Simulation summary

Mn2STe (R-3m), -1.2% uniaxial strain along [0001]
functional: DFT-PBEsol
unit-cell parameter a: 3.726 angstrom
unit-cell parameter c: 17.83 angstrom
density: 6.266 g/cm3
nearest-neighbor distance averaged over all atoms: 2.524 angstrom
shortest center-to-vertex distance in the Te coordination polyhedron: 2.854 angstrom
distance from Te to its farthest first-shell neighbor: 2.854 angstrom

ScGaBN3 (Cm)
functional: DFT-PBEsol
density: 4.577 g/cm3
nearest-neighbor distance averaged over all atoms: 1.731 angstrom
unit-cell parameter a: 10.16 angstrom
unit-cell parameter b: 3.021 angstrom
unit-cell parameter c: 4.366 angstrom
conventional unit cell angle β: 114.9 degrees